Si vacancy plus 3 H atoms near the interface of HfSiO4 on an Si(001) substrate, 3.1 Å into the Si from interface 1, the upper (001) face of Si against HfSiO4
functional: r²SCAN
remark: one site in one model; includes a wider rearrangement of the stack; the defect moves or rebonds away from this site; not checked against measurements
E_bind(3 H) referenced to free atoms, positive for binding, q = 0 for both initial and final states: 7.73 eV
E_bind(3 H) referenced to free atoms, positive for binding, q = -1 for both initial and final states: 8.03 eV
binding energy of 3 H atoms with respect to free atoms, positive for bound, Fermi level at the Si valence-band edge: 7.81 eV
binding energy of 3 H atoms with respect to free atoms, positive for bound, Fermi level at the middle of the Si band gap: 7.73 eV
energy released on binding 3 free H atoms, EF = E_CBM of Si: 7.76 eV